DFT results

At the HSE06 on r²SCAN geometries level, an O atom (bonded to 3 In; 3.45 Å from the defect) at an O vacancy (charge 0; the missing O was bonded to 3 In and 1 Zn; nearest metals Zn at 1.6 Å, In at 1.6 Å, In at 2.3 Å, In at 2.5 Å and Ga at 3.6 Å) in a-InGaZnO₄ (remark: such values missed their lab check; a learned potential made the glass) shows a quadrupole coupling C_Q of ¹⁷O of 5.29 MHz. At the ωB97M-V//ωB97X-D3(BJ) level, the ion-pair process e⁻ + AlCl₃(OH₂) → [AlCl₃]⁻ + [H₂O]⁺ + e⁻ (gas phase) (remark: not checked against measurements) shows a thermochemical threshold energy at 0 K of 12.36 eV. At the r²SCAN ΔSCF on r²SCAN+rVV10 geometries level, an N atom (in C16H41N4Nb; bonded to H, 2 C and Nb; donating an H bond to O; N-C 1.48 to 1.50 Å, N-Nb 2.29 Å) of reacted Nb(NtBu)(NEt2)3 (turned into C16H41N4Nb (with H2 from the slab, on O)) on (101)-oriented α-cristobalite SiO₂ with a single-silanol surface concentration of 4.9 × 10¹⁴ cm⁻² (surface coverage 0.61 nm⁻²) (remark: not checked against measurements; other products may be lower) shows a core-level N 1s binding-energy shift (relative to N bonded to 2 C and Nb in gaseous Nb(NtBu)(NEt2)3) of 2.16 eV, an initial-state part of the N 1s shift (relative to N bonded to 2 C and Nb in gaseous Nb(NtBu)(NEt2)3) of 2.25 eV and a final-state (screening) part of the N 1s shift (relative to N bonded to 2 C and Nb in gaseous Nb(NtBu)(NEt2)3) of -0.09 eV. At the ωB97M-V/SMD//B3LYP-D4 level, the second intermediate in the aqueous cleavage of the Si-O bond of Si(OH)3-OGe(OH)3 (a cluster model of SiGe's oxide) by HF2⁻ (3 further explicit waters, etchant at 1 mol/L, associative path; at this point: adduct) shows a Si-O Wiberg bond order (bond to the leaving group) of 0.32, an intrinsic atomic orbital charge on the central Si of 1.93 e, an intrinsic atomic orbital charge on the leaving O of -0.82 e and a Si-F Wiberg bond order (new bond) of 0.53. According to HSE06 on r²SCAN geometries, silicon hopping between interstitial positions in Ta₂N [P-31m] (remark: not checked against measurements; a hybrid on so coarse a k-mesh is unreliable in a metal) has a migration barrier (within the (001) plane) of 2.40 eV. At the DFT (r2SCAN) level, phosphorus substituted for nickel at the coincidence-site-lattice (CSL) interface of NiAl(110) and Ru(0001) (solute coverage 1 atom per 0.93 nm², 8:15 coincidence cell, 30° rotation, Ru strained -0.2% and -2.2%) (remark: not checked against measurements; an idealized interface, with no sites tried inside the Ru; the conductor would break within itself first) shows a free-surface segregation energy from a substitutional site in bulk NiAl (negative if bound) (solute on the NiAl fracture surface) of -2.02 eV. At the ωB97M-V/C-PCM//B3LYP-D4 level, the reaction of Si(NH₂)₃-NHSiH₃ (Si3N4 cluster model) with two HF in water to break the Si–N bond (explicit solvation by 3 extra waters, 1 molar etchant in preassociated form, associative channel, distinct from the lowest channel identified) (remark: this method missed its lab check; ωB97M-V's Si-N barriers are far below those from measured etch rates) shows a Gibbs energy barrier at 25 °C (largest rise from the reactants or any minimum reached first) of 42.7 kJ/mol. According to ωB97M(2)//PBE0-D3(BJ), the gas-phase reaction MoO2Br2 → MoOBr2 + O (remark: not checked against measurements) has a reaction enthalpy at 298 K of 607.1 kJ/mol. At the RPBE//rev-vdW-DF2 level, the reaction NbI5* + H* → NbI4* + HI* on Si-terminated NbSi2(10-12) (remark: further bonds break past the saddle) shows an activation barrier from the separately adsorbed reactants of 1.47 eV. At the r²SCAN+rVV10//rev-vdW-DF2 level, C₂H₅* → CH₃* + CH₂* on the Si-terminated (10-11) surface of hexagonal MoSi₂ (remark: not checked against measurements) shows a reaction energy (each species adsorbed separately) of -0.37 eV. According to hybrid DFT (HSE06), an O vacancy near the interface of SiO2 on the polar faces of 4H-SiC (3.5 Å into the amorphous SiO2 from interface 1, the Si face, (0001), of 4H-SiC against SiO2, total charge 0, reaction: Si-Si + H2 → Si-H + H-Si) (remark: one path at one site in one model; not checked against measurements) has an energy of the initial state relative to the neutral site alone and H2 in the gas of 0.12 eV, an energy of the transition state relative to the neutral site alone and H2 in the gas of 2.03 eV and an energy of the final state relative to the neutral site alone and H2 in the gas of -1.02 eV. At the ωB97M-V//ωB97X-D3(BJ) level, gaseous Ru(cyclo[C(CHCH3)CHCHCHCHCH])(CH2CHCHCH2) shows a ground-state spin multiplicity of 2. According to r²SCAN+rVV10, single Rh atom on free-standing graphene with a C monovacancy (transition state for permeation through the layer) has a distance from the sheet's mid-plane of 0.31 Å, a Bader charge of Rh of 0.33 e, a shortest Rh-C distance of 1.77 Å and a deformation energy of the sheet of 2.39 eV. At the HSE06+rVV10 on r²SCAN+rVV10 geometries level, one Ag atom on a substrate-free GaS single layer with an isolated S vacancy in the uppermost S plane (adsorbed state reached from the upper face, periodic substrate layer of 63 atoms) shows a highest filled level relative to the vacuum (on the atom's side) of -4.67 eV and a lowest empty level relative to the vacuum (on the atom's side) of -3.81 eV. At the hybrid DFT (HSE06) level, interstitial H in non-crystalline Ga-Zn oxide of metal ratio Ga:Zn = 5:1 (simulation cell of 174 atoms, sample ID 2, Fermi level at the conduction band bottom, energies vs. ½H₂) (remark: a learned potential made the glass; not checked against measurements; includes a lasting rearrangement of the glass) shows a formation energy at the most stable site (charge -1, as a hydroxyl beside two trapped electrons) of -0.15 eV. According to hybrid DFT (HSE06), a complex of a nitrogen-on-oxygen substitution and a vacant yttrium site (N_O–Va_Y) in bixbyite Y₂O₃ (lowest-energy structure taken separately for each charge) (remark: the supercell may bias an open shell's anisotropy; not checked against measurements) has a change in formation energy at a hydrostatic volume change of -1.5% (charge +1, Fermi level at the valence band top) of -6 meV, a change in formation energy at a hydrostatic volume change of +1.5% (charge +1, Fermi level at the valence band top) of -17 meV, a change in formation energy at -2% biaxial strain in the (001) plane in the most favourable orientation (charge +1, Fermi level at the valence band top) of -162 meV, a change in formation energy at +2% biaxial strain in the (001) plane in the most favourable orientation (charge +1, Fermi level at the valence band top) of -91 meV, a change in formation energy at -1% strain under uniaxial stress along [110] in the most favourable orientation (charge +1, Fermi level at the valence band top) of -73 meV and a change in formation energy at +1% strain under uniaxial stress along [110] in the most favourable orientation (charge +1, Fermi level at the valence band top) of -21 meV.